- monoclinic HfO2 (P21/c), F on O's site next to a vacancy of O, on the O site with 3 Hf neighbours at a mean 2.08 Å and the O site with 3 Hf neighbours at a mean 2.08 Å, net spin 1 μB at charge +2 and 0 μB at charge +1, in a metastable form at charge +1: DD-r2SCAN (remark: the pair isn't bound at some charges; the host also self-traps holes; such values missed their lab check) vertical emission energy if radiative (hole capture at charge +1) 3.32 eV, vertical photoionization energy (hole release from charge +2) 5.49 eV
- 4H-SiC, magnesium at the silicon position (Mg_Si), 4H polytype, charge -2, C3v symmetry, atom: the defect's Mg, with 4 C as neighbours: DFT-r2SCAN on-site force constant (stiffest axis, with all other atoms held) 14.9 eV/Å², on-site force constant (middle axis, with all other atoms held) 14.8 eV/Å², on-site force constant (softest axis, with all other atoms held) 13.3 eV/Å²
- the aqueous cleavage of the Ge-Si bond of GeH-Si at a corner of a ten-atom cage cut from silicon and capped with H, as on a (111) face, with Si elsewhere (a cluster model of SiGe) by HF2⁻, 3 further explicit waters, etchant at 1 mol/L, direct path with no adduct: ωB97M-V/SMD//B3LYP-D4 (remark: this method missed its lab check; ωB97M-V's barriers for Ge and SiGe are far above those from measured etch rates) gas-phase electronic part of the Gibbs energy barrier at 25 °C 44.0 kJ/mol, continuum solvation part of the Gibbs energy barrier at 25 °C 80.4 kJ/mol, zero-point part of the Gibbs energy barrier at 25 °C -4.7 kJ/mol, thermal enthalpy part of the Gibbs energy barrier at 25 °C 5.2 kJ/mol, entropic (-TΔS) part of the Gibbs energy barrier at 25 °C 43.8 kJ/mol
- Li + Li system (two neutral atoms in free space), lowest electronic state found, relative to the separate atoms: scalar-relativistic PBE0 (remark: not checked against measurements) interaction energy (0.05 Å apart) 2025.1 eV, interaction energy (0.07 Å apart) 1318.4 eV, interaction energy (0.1 Å apart) 812.8 eV, interaction energy (0.125 Å apart) 591.4 eV, interaction energy (0.15 Å apart) 452.1 eV, interaction energy (0.2 Å apart) 291.1 eV
- bare W(110), reaction [C2H3O2]* + HfCp2Cl2 → Cl* + [C2H3O2]Hf(C5H5)2Cl* (HfCp2Cl2 = dichlorobis(cyclopentadienyl)hafnium) at a full inhibitor layer of acetic acid (bound by AcOH → C2H3O2* + ½ H2; 7.4 per nm²), less one molecule per cell,, 1.48 nm² cell, gas at 10 Pa: transition-state theory on rev-vdW-DF2//r2SCAN+rVV10 (remark: not checked against measurements; a structure isn't fully relaxed; an upper limit; from a constrained structure, not a true saddle; its electronic state is in doubt; the final products' energy is unknown; the true top may be higher; with estimated vibrations) log10 of the net rate per site in s⁻¹, ignoring competing reactions (150 °C) -23.2, log10 of the net rate per site in s⁻¹, ignoring competing reactions (250 °C) -19.2, log10 of the net rate per site in s⁻¹, ignoring competing reactions (350 °C) -16.3
- AlN (P63mc), cleavage through a sheet of Mg on Al sites in the (10-10) plane, wurtzite structure, 1.62 Mg per nm² or 1 per 4 primitive cells of the plane, neutral cell, cut between atomic planes 1.79 Å apart, with Al and N outermost on both sides, with Mg on the relaxed surface after cleaving: DFT-r2SCAN (remark: may depend on the slab's thickness; may be a surface state) depth of the highest filled level below the vacuum level (of the face with Mg) 5.15 eV
- β-Si3N4(0001) with 6.0 NH2 and 6.0 NH per nm², N atom (in H7HfIN3Si; bonded to H, Si and Hf) of the adsorbed product of the step Hf-N-H* + SiH2I2 → Hf-N-SiH2I* + HI (earlier: HfCl4 binds at N-H and loses Cl as HCl, then NH3 replaces the grafted group's Cl with NH2, releasing HCl (three times)), coverage 0.67 per nm²: r2SCAN ΔSCF on r2SCAN+rVV10 geometries (remark: not checked against measurements; the product may have lower forms) core-level N 1s binding-energy shift (relative to N bonded to 3 H in gaseous NH3) -4.65 eV, initial-state part of the N 1s shift (relative to N bonded to 3 H in gaseous NH3) -1.52 eV, final-state (screening) part of the N 1s shift (relative to N bonded to 3 H in gaseous NH3) -3.13 eV
- gas-phase dissociation SiHMe → SiH + CH3: PBE0-D3(BJ)//ωB97X-D3(BJ) (remark: not checked against measurements) bond dissociation energy at 0 K 3.05 eV
- gas-phase abstraction Ir(acac)(CO)2 + CH3 → Ir(CH3C(O)CHC(CH2)O)(CO)2 + CH4, acac: acetylacetonate: ωB97X-D3(BJ) C-H distance (reacting bond in the first reactant) 1.10 Å, C-H Mayer bond order (reacting bond in the first reactant) 0.95, Hirshfeld charge on the Ir in the first reactant 0.09 e, Hirshfeld charge on the C at the reaction site in the first reactant -0.11 e
- amorphous SiO2 slab terminated with OH at an areal density of 4.1 nm⁻², etch step (*O)3SiF + ClF3(g) → (*O)2SiF2 + *OClF2 (ClF3 breaking the Si-O back bond), at the Si that starts bonded to F at 1.59, O at 1.60, O at 1.61 and O at 1.63 Å, whose 1.63 Å bond breaks, 1.45 nm² cell: HSE06-D3(BJ)//r2SCAN+rVV10 (remark: not checked against measurements; one patch of a glass that a learned potential made; one site of one small amorphous model; the reference surface relaxed to a lower form; the surface is metastable, as it has a lower form) adsorption energy before reaction (negative if bound) -0.57 eV, reaction energy (from the separated reactants to the product) -1.20 eV
- gas-phase ion-pair dissociation e⁻ + LaI3 → LaI2⁺ + I⁻ + e⁻: PBE0-D3(BJ)//ωB97X-D3(BJ) (remark: not checked against measurements) thermochemical threshold energy at 0 K 6.81 eV
- isolated system of one neutral neon atom and one neutral rubidium atom, lowest electronic state found, classical scattering by the repulsive part of the potential, Ne striking Rb at rest, by laboratory energy: scalar-relativistic r2SCAN (remark: not checked against measurements) nuclear stopping cross section (at 124 eV) 119 eV Å², nuclear stopping cross section (at 371 eV) 203 eV Å², nuclear stopping cross section (at 1236 eV) 332 eV Å², nuclear stopping cross section (at 3708 eV) 447 eV Å²
- amorphous indium-gallium oxide (1:5 In:Ga), O atom (bonded to 1 In and 2 Ga; to 2 In and 2 Ga without the defect; 2.44 Å from the defect) at an O vacancy holding two H (charge +2; as one H on metal and a hydroxyl; the missing O was bonded to 1 In and 3 Ga; nearest metals Ga at 1.9 Å, Ga at 2.2 Å, Ga at 2.3 Å, In at 2.5 Å and Ga at 3.6 Å): LAK on r2SCAN geometries (remark: such values missed their lab check; a learned potential made the glass) quadrupole coupling C_Q of ¹⁷O 3.08 MHz
- amorphous In-Zn oxide (In:Zn = 1:2), In atom (bonded to 6 O; 2.25 Å from the defect) at an O vacancy holding two H (charge 0; as two H on metals; the missing O was bonded to 4 In; nearest metals In at 2.3 Å, In at 2.6 Å, In at 2.6 Å, In at 2.8 Å and Zn at 3.0 Å): DFT-r2SCAN (remark: such values missed their lab check, which had only other elements; a learned potential made the glass) quadrupole coupling C_Q of ¹¹⁵In -130 MHz, field-gradient asymmetry η 0.65
- macedonite (PbTiO3), zinc at the titanium position (Zn_Ti): DFT-r2SCAN distance from the Zn atom to its nearest neighbour, O (charge -1) 1.96 Å, displacement of the Zn atom from the lattice site (charge -1) 0.11 Å
- gas-phase reaction HfCpCl3 + Si(OCH3)(OSiH3)3 → Hf(OSi(OSiH3)3)Cl3 + cyclo[CH(CH3)CHCHCHCH], second reactant: a molecular model of a methoxy group; surface modeled: silica: ωB97X-D3(BJ) reaction entropy at 298 K and 1 bar -30.7 J/(mol K), zero-point contribution to the reaction enthalpy -1.8 kJ/mol
- a-In–Ga–Zn–O with cation ratio In:Ga:Zn = 1:1:2, O atom (bonded to 1 In, 1 Ga and 1 Zn at 1.81 to 2.12 Å), defect-free, quenched sample 4: LAK on r2SCAN geometries (remark: such values missed their lab check; a learned potential made the glass) quadrupole coupling C_Q of ¹⁷O 3.39 MHz
- electron-impact dissociative attachment of IrOI2 gas forming IrI2 and O⁻: r2SCAN-D4//ωB97X-D3(BJ) (remark: not checked against measurements) thermochemical threshold energy at 0 K 3.27 eV
- HfZrO4 (Pc), C on O's site next to interstitial H, polar orthorhombic phase, Hf and Zr in alternate (001) planes, charge +3, at a 3-fold site of O, C1 symmetry, local vibrational mode: the 5th highest of 5, an asymmetric O-C-O stretch: DFT-r2SCAN (remark: its lab check passed, but had no case like this; the structure may be metastable in r2SCAN) isotope shift of the harmonic wavenumber (D in place of the defect's H) -18.0 cm-1, harmonic H/D wavenumber ratio (D in place of the defect's H) 1.021, isotope shift of the harmonic wavenumber (¹³C in place of ¹²C at the defect's C) -21.1 cm-1, isotope shift of the harmonic wavenumber (¹⁸O in place of ¹⁶O at an O 1.46 Å from the defect's C) -12.0 cm-1
- gas-phase reaction HCl + cyclo[CH2SiH2CH2SiH2] → CH3SiH2CH2SiH2Cl, second reactant: a molecular model of a carbosilane ring of two Si; surface modeled: a low-k organosilicate: PBE0-D3(BJ)//ωB97X-D3(BJ) (remark: not checked against measurements) activation enthalpy at 298 K (from separated reactants, singlet path) 95.0 kJ/mol
- (Al, H) co-doped anatase TiO2 (2 Al_Ti + 2 H_i in 8 f.u.), lowest arrangement found, stress-free, space group P21, the ideal anatase cell's axes a ≤ b: r2SCAN+rVV10 (remark: not checked against measurements; includes local shifts around the defects) mean polar displacement of Ti along a 0.024 Å, mean polar displacement of Ti along b 0.024 Å, mean polar displacement of Ti along c 0.000 Å, ionic polarization from formal charges 0.3 μC/cm²
- N on O's site in amorphous In-Ga oxide (In:Ga = 1:1), at an O site originally bonded to Ga at 1.84 Å, Ga at 1.84 Å, In at 2.18 Å: HISS (remark: a learned potential made the glass; not checked against measurements, and a related check on crystals missed; a single hole may be bound too weakly; one site in one model; includes a lasting rearrangement of the glass) effective correlation energy U 0.33 eV
- clean (100) surface of TiN, surface Ti atom (bonded to 5 N, and to S of the adsorbate; 0.1 Å below the adsorbate-free surface's top heavy atom) beside intact adsorbed HexSH, coverage 0.86 per nm²: RPBE ΔSCF on r2SCAN+rVV10 geometries (remark: its lab check passed, but had no case like this) core-level Ti 2p3/2 binding-energy shift (relative to the substrate's own line) 0.05 eV
- InGaZnO4 quenched into the amorphous state at 3 K ps⁻¹, Zn atom (bonded to 5 O; 3.17 Å from the defect) at an O vacancy (charge +2; the missing O was bonded to 2 In, 1 Ga and 1 Zn; nearest metals Zn at 2.0 Å, In at 2.4 Å, Ga at 2.6 Å, In at 2.8 Å and Zn at 3.2 Å): LAK on r2SCAN geometries (remark: such values missed their lab check; a learned potential made the glass) quadrupole coupling C_Q of ⁶⁷Zn -19.4 MHz
- surface step IrCl(CO)3* + Si* → Ir(CO)3* + SiCl* on the (111) face of iridium: optB88-vdW//rev-vdW-DF2 (remark: this method puts whole depositions too far uphill) reaction energy (each species adsorbed separately) -0.72 eV
- amorphous indium-gallium oxide (2:1 In:Ga), In atom (bonded to 6 O at 2.13 to 2.55 Å), defect-free, quenched sample 1: LAK on r2SCAN geometries (remark: such values missed their lab check, which had only other elements; a learned potential made the glass) quadrupole coupling C_Q of ¹¹⁵In 181 MHz
- bare (001) face of TiSi2 in the C54 structure (Strukturbericht notation), reaction Hf(OtBu)4 → Hf(OtBu)3* + OtBu* (Hf(OtBu)4 = tetrakis(tert-butoxo)hafnium), 1.57 nm² cell: r2SCAN+rVV10 (remark: the saddle may be that of another motion; the slab has a lower form) Bader charge of the reacting Ti atom at the transition state 1.42 e, Bader charge of the reacting Hf atom at the transition state 2.23 e, Bader charge of the reacting O atom at the transition state -1.24 e
- solid Ga2(C4H7O3)2(Me)4 (C4H7O3 has SMILES COC(=O)C(C)[O-]), molecular crystal, space group P21/c, 2 formula units per primitive cell: rev-vdW-DF2 density 1.598 g/cm³, lattice constant along the unique axis 8.171 Å, lowest optical phonon wavenumber at Γ 25 cm-1
- gas-phase reaction Cu(iPrCp)2 → Cu(iPrCp) + iPrCp: a collision-limit estimate on ωB97M(2)//PBE0-D3(BJ) (remark: not checked against measurements; the functionals disagree widely) log10 of an upper bound on the high-pressure rate constant in s⁻¹ (200 °C) -4.1, log10 of an upper bound on the high-pressure rate constant in s⁻¹ (300 °C) 0.3, log10 of an upper bound on the high-pressure rate constant in s⁻¹ (400 °C) 3.3
- solid Ti(C13H15)(C7H7) (C13H15 has SMILES CC(C)(C)[c-]1ccc2ccccc21, C7H7 has SMILES C1=CC=C[CH-]C=C1), molecular crystal, space group P21/c, 4 formula units per primitive cell, hypothetical packing copied from the Zr analogue: r2SCAN-D4//rev-vdW-DF2 (remark: the same calculation in rev-vdW-DF2 missed its lab check on differences between like compounds) static sublimation energy (no vibrations) 115.5 kJ/mol, sublimation enthalpy at 298 K (estimated as the static energy minus 2RT) 110.5 kJ/mol, D4 dispersion part of the static sublimation energy 73.4 kJ/mol
- elementary step *Al(CH3CH(CH2)CH3)F2 → *Al(CH3CH(CH2)CH3)F + *F on CoAl(110) (Al/Co-terminated): r2SCAN+rVV10//rev-vdW-DF2 (remark: this method puts whole depositions too far uphill; the slab's lower magnetic state isn't used) reaction energy (each species adsorbed separately) 0.56 eV
- perovskite SrTiO3 supercell of 8 formula units with 2 Ti replaced by Al and 1 O removed, lowest arrangement found, stress-free, space group Amm2: r2SCAN+rVV10 (remark: not checked against measurements; its symmetry isn't settled) mean bond length of Sr 2.731 Å, shortest bond of Sr 2.669 Å, effective coordination number of Sr 11.4, largest displacement of Sr from its ideal site 0.03 Å, mean bond length of Ti 1.948 Å, shortest bond of Ti 1.921 Å